DFT results

r2SCAN+rVV10 predicts that the reaction O-Si(nPr)(OMe)2* + H2O → O-Si(nPr)(OH)(OMe)* + MeOH (co-reactant's ligand exchange; following O-H* + Si(nPr)(OMe)3 → O-Si(nPr)(OMe)2* + MeOH; the grafted Si is bonded to one O of the surface) on α-cristobalite SiO2(101) with 4.9 single silanols per nm² (1.63 nm² cell) has a Si-O bond length of the newly formed bond in the product of 1.64 Å and a H-O bond length of the newly formed bond in the product of 0.97 Å. r2SCAN + spin-orbit coupling + Boltzmann transport with a constant mean free path predicts that BaCu₂Sb₂ [P4/nmm, No. 129] (r²SCAN geometry) (remark: the same calculation in r2SCAN missed its lab check; so anisotropic that a polycrystal's value can lie far from the mean) has an ordinary RH (B ∥ a, B → 0, 295 K) of 7.48 ×10⁻¹⁰ m³/C, an ordinary Hall resistivity per unit field ρH/B at 295 K for weak B along c (negative for electron-like conduction) of 2.34 ×10⁻¹⁰ m³/C and an orientationally averaged weak-field ordinary Hall coefficient at 295 K of 5.76 ×10⁻¹⁰ m³/C. r2SCAN+rVV10 predicts that In-doped rocksalt Al₀.₆₇Sc₀.₃₃N with 12.5% of the cation sites substituted (unstressed, disorder represented by a single Al₂₆Sc₁₆In₆N₄₈ quasirandom cell) has a unit-cell volume per cation site of 19.84 Å³. r2SCAN on HSE06 geometries gives the Coᵢ defect in monoclinic HfO₂ [P2₁/c, No. 14] (charge +3, spin 1, about Ci symmetry, nucleus: Hf with 7 O at 2.03 to 2.24 Å, 3.0 Å from the atom with the most spin, mean of 2 alike) a Voronoi spin population of the atom of 0.001 electrons. RPBE//rev-vdW-DF2 predicts that the reaction IrCl(CO)3* + Al* → Ir(CO)3* + AlCl* on Ir(111) has an activation energy Ea (reference: reactants adsorbed separately) of 0.09 eV. PBE0-D3(BJ)//ωB97X-D3(BJ) gives the gas-phase reaction e + XeF₃ → XeF₂ + F⁺ + 2e (remark: not checked against measurements) a thermochemical threshold Eth(0 K) of 17.72 eV. ωB97X-D3(BJ) predicts that gaseous Hf(SiMe3)(OMe)3⁺ (doublet, cation of: trimethoxo(trimethylsilyl)hafnium) has a Hf–Si distance of 2.895 Å, a Hf–O distance (center to ligand) of 1.898 Å, an O–Hf–O angle of 116 deg, a smallest O–Hf–Si valence angle of 100 deg and a θ_max(O–Hf–Si) of 102 deg. HSE06 on r2SCAN+rVV10 geometries gives polar orthorhombic (Pca21) ZrO2 with Y on 6.25% of the cation sites and compensating vacancies on 1.56% of the O sites (clamped to the polar phase's (111) plane at +2% biaxial strain, in its own lowest orientation, one quasi-random Zr30Y2O63 cell) (remark: not checked against measurements) an offset of the highest occupied level from that of the polar Pca2_1 film, aligned at the anions of 0.00 eV and a conduction band minimum relative to that of the polar Pca21 film (aligned at the anions) of 0.00 eV. transition-state theory on optB88-vdW//r2SCAN+rVV10 predicts that the reaction MoCl5 → MoCl4* + Cl* at a full inhibitor layer of aniline (bound by aniline → C6H6N* + H*; 2.7 per nm²) on pristine NiSi(010) in the Pnma setting, where b is the smallest lattice parameter (1.13 nm² surface unit cell, gas-phase pressure of 10 Pa) (remark: not checked against measurements; an unconfirmed saddle; the slab has a lower form; with estimated vibrations) has an Arrhenius activation energy Ea with the adsorbed state as initial state, T = 400 °C of 0.38 eV, a decadic logarithm of the rate coefficient in s⁻¹ for reaction out of the adsorbed state at 400 °C of 10.4, a log10(k_rev/s⁻¹) at 400 °C of 10.8 and a log10(forward TOF / s⁻¹) at 400 °C, without the back reaction of 4.1. r2SCAN on r2SCAN+rVV10 geometries predicts that the reaction Ge-O + H2O → Ge-OH + H-O of one molecule with one Ge-O bond in amorphous GeO2 (at one 1.75 Å bond picked as typical, with the attacked Ge bonded to 4 O, and the leaving O to 2 Ge at an angle of 122° to the bond) (remark: barely checked against measurements; a learned potential made the glass; other bonds change too; probably about 0.2 eV too low, to judge by coupled cluster on molecules; includes the molecule's move from another atom, where it may react more easily; the attacked bond doesn't fully break) has an activation energy Ea from the lowest-energy pre-reaction state at the bond of 1.37 eV. r2SCAN+rVV10//rev-vdW-DF2 predicts that the reaction Rh(Cp)* + H* → Rh* + CpH* on Al/Rh-terminated RhAl(110) (remark: this method puts whole depositions too far uphill) has a surface reaction energy ΔE, each adsorbate in its own cell of 0.84 eV. r2SCAN meta-GGA predicts that an Oᵢ-Oᵢ pair in cubic In₂O₃ (charge 0, atom: O with 1 O at 1.49 Å and 2 In at 2.09 to 2.18 Å, part of the defect) has a ground-state partial charge on oxygen from Bader analysis of -0.68 e and a Δq_Bader(O) relative to the pristine bulk of 0.61 e. scalar-relativistic MP2 gives an isolated neutral Sr–Pb atom pair (lowest-energy state found, with respect to the isolated atoms) (remark: not checked against measurements) a two-body interaction energy at 0.45 Å separation of 5122.0 eV, a two-body interaction energy at 0.5 Å separation of 3658.6 eV, a two-body interaction energy at 0.6 Å separation of 2009.7 eV, a two-body interaction energy at 0.7 Å separation of 1187.7 eV, a two-body interaction energy at 0.8 Å separation of 722.3 eV and a two-body interaction energy at 0.9 Å separation of 447.6 eV. r2SCAN meta-GGA gives an extra Mo atom in PSG with P:Si = 1:8 (EF = E_CBM − Eg/2) (remark: not checked against measurements; the glass is a bond-switching model; no lower charge was tried) an equilibrium charge state of 0.00 e. PBE0-D3(BJ)/SMD//B3LYP-D4 with no outer waters and a literature proton hydration energy predicts that the aqueous equilibrium C10H14N2O8²⁻ ⇌ C10H13N2O8³⁻ + H⁺ (ligand, in any protonation state: ethylenediaminetetraacetate) (remark: the same calculation in ωB97M-V/SMD missed its lab check; the method's mean absolute error on like measurements is 3.8 log units) has a negative base-10 logarithm of the acid dissociation constant at 25 °C of 14.0. DD-RSH-CAM predicts that C on O's site in monoclinic ZrO2 [P21/c] (on the 4e site with 3 Zr + 1 O neighbours at a mean 2.21 Å) (remark: this charge state isn't settled) has a closest carbon–zirconium distance, charge state -1 of 2.10 Å, a Δr(C) from the lattice site, q = -1 of 0.24 Å, a closest carbon–zirconium distance, charge state -2 of 2.01 Å and a Δr(C) from the lattice site, q = -2 of 0.19 Å. r2SCAN meta-GGA predicts that an O atom (bonded to 1 In, 1 Ga and 2 Zn at 1.84 to 2.20 Å) in non-crystalline InGaZnO₄ formed by cooling at 270 kelvin per picosecond (non-defective cell, melt-quench realization 2) (remark: such values missed their lab check; a learned potential made the glass) has a ¹⁷O quadrupolar coupling constant C_Q of -3.02 MHz and a quadrupolar asymmetry parameter ηQ of 0.69. optB88-vdW//rev-vdW-DF2 gives the dissociation of adsorbed SiI₂OCH(CH₃)₂ into adsorbed CH₃CH(CH₃)O and SiI₂ on the Si-terminated C54 TiSi₂(111) surface (remark: not checked against measurements) a surface reaction energy ΔE, each adsorbate in its own cell of 0.33 eV. TASK predicts that O-deficient site (V_O) with 2 F added, close to the a-HfO₂/a-In₃GaZn₂O₈ interface (at a depth of 0.0 Å in amorphous HfO₂ from interface 2) (remark: one site in one model; shallow levels aren't counted) has a Fermi-level-independent charge state in the band gap of amorphous In₃GaZn₂O₈ of 0.00 e. r2SCAN meta-GGA predicts that an ordered alloy with Si on 1 of 8 Ge sites in Ge [Fd3̄m, No. 227] (charge-neutral Ge₇Si cell with P4̄3m symmetry, under [111] uniaxial tensile stress, remaining stresses zero) has a relative change in volume ΔV/V0 under 1% tensile strain of 0.7 %, a relative change in volume ΔV/V0 under 2.5% tensile strain of 1.9 %, a relative change in volume ΔV/V0 under 5% tensile strain of 3.9 %, a relative change in volume ΔV/V0 under 7.5% tensile strain of 5.9 %, a relative change in volume ΔV/V0 under 10% tensile strain of 7.9 % and a relative change in volume ΔV/V0 under 12.5% tensile strain of 10.3 %. rev-vdW-DF2//r2SCAN+rVV10 gives SiMe3(NMe2) adsorbed on Si(100)-(2×1), with one H on each dimer atom (coverage 0.85 per nm², intact) (remark: not checked against measurements) an Ead (negative values indicate attraction to the surface) of -0.45 eV. r2SCAN meta-GGA predicts that In-doped Si₃Ge (P-4m2, 1.5×10²¹ cm⁻³, 4.17% of Si sites substituted) (ordered alloy, periodic array of neutral dopants, site beside 2 Si and 2 Ge, at the undoped r2SCAN lattice, site symmetry mm2, no spin-orbit coupling) (remark: the same calculation in HSE06 missed its lab check; another form is close in energy, and other methods may prefer it) has a conductivity effective mass along c for the undoped host with rigid bands at the same hole concentration of 0.374 m0 and a hole optical effective mass perpendicular to c from the rigid bands of the pristine host at equal carrier density of 0.373 m0. rev-vdW-DF2 on r2SCAN+rVV10 geometries predicts that the reaction Si-O + H2 → Si-H + H-O of one molecule with one Si-O bond in Si₂₈B₆P₄O₇₅ model of BPSG with three B and two P for every 14 Si (a single typical 1.62 Å bond between the attacked Si (bound to 4 O) and the leaving O (bound to 2 Si, bond angle 143°)) (remark: the same calculation in r2SCAN+rVV10 missed its lab check on reaction energies; the glass is a bond-switching model) has an overall reaction energy from the free gas molecule and guest-free glass to the product (negative if downhill) of 1.18 eV. r2SCAN meta-GGA gives an O atom (bonded to 1 In, 1 Ga and 1 Zn; 3.21 Å from the defect) at interstitial H (charge +1; as a hydroxyl; nearest metals Zn at 2.4 Å, Ga at 2.5 Å, In at 2.7 Å, Zn at 2.8 Å and Ga at 3.1 Å) in amorphous In-Ga-Zn oxide (In:Ga:Zn = 2:1:1) (remark: not checked against measurements; a learned potential made the glass; without the cell's charged background, about 0.2 eV higher per unit of positive charge; with the core hole its sign may differ) an initial-state oxygen 1s core-electron binding energy minus its mean value in the film without defects of -0.08 eV and an initial-state chemical shift of the O 1s XPS binding energy from the same atom's defect-free value of 0.09 eV.